{"formula": "TiRh3In2", "sg": "P4/mmm", "xc": "DFT (r2SCAN)", "d_NN(Ti–Rh) [Å]": 2.63, "d_NN(Rh–In) [Å]": 2.78}
{"formula": "KCrOsO6", "sg": "P312", "xc": "DFT (r2SCAN)", "d_NN(Os–O) [Å]": 1.86, "d_NN(Cr–O) [Å]": 1.92, "d_NN(K–O) [Å]": 2.74}
{"formula": "Sc4CS", "sg": "Imma", "xc": "DFT (r2SCAN)", "d_NN(Sc–C) [Å]": 2.27, "d_NN(Sc–S) [Å]": 2.51}
{"formula": "ZrPdAl2", "sg": "Pnma", "xc": "DFT (r2SCAN)", "d_NN(Pd–Al) [Å]": 2.51, "d_NN(Zr–Al) [Å]": 2.89}
{"formula": "Rb3LaPu2S6", "sg": "C2/m", "xc": "r²SCAN+rVV10", "d_NN(Pu–S) [Å]": 2.82, "d_NN(La–S) [Å]": 2.90, "d_NN(Rb–S) [Å]": 3.31}
{"formula": "Ba2CuIrO6", "sg": "I4/mmm", "xc": "DFT (r2SCAN)", "d_NN(Ir–O) [Å]": 1.93, "d_NN(Cu–O) [Å]": 1.98, "d_NN(Ba–O) [Å]": 2.78}
{"formula": "PuCm2O6", "sg": "P-3m1", "xc": "r²SCAN+U", "d_NN(Pu–O) [Å]": 2.11, "minimum Cm–O interatomic distance [Å]": 2.35}
{"formula": "SrCa4Rh2", "sg": "Ima2", "xc": "DFT (r2SCAN)", "d_NN(Ca–Rh) [Å]": 2.74, "d_NN(Sr–Rh) [Å]": 3.03}
{"formula": "CsIn2Br4", "sg": "C2", "xc": "r²SCAN+rVV10", "d_NN(In–Br) [Å]": 2.66, "d_NN(Cs–Br) [Å]": 3.58}
{"formula": "CsRbMgBr4", "sg": "P21/m", "xc": "r²SCAN+rVV10", "d_NN(Mg–Br) [Å]": 2.46, "d_NN(Rb–Br) [Å]": 3.42, "d_NN(Cs–Br) [Å]": 3.58}
{"formula": "Sr4Ca4CuCo7O24", "sg": "Cm", "xc": "r²SCAN+U", "d_NN(Co–O) [Å]": 1.77, "d_NN(Cu–O) [Å]": 1.95, "d_NN(Ca–O) [Å]": 2.35, "d_NN(Sr–O) [Å]": 2.46}
{"formula": "La4Co2Ag", "sg": "Cmcm", "xc": "DFT (r2SCAN)", "d_NN(La–Co) [Å]": 2.42, "d_NN(La–Ag) [Å]": 3.31}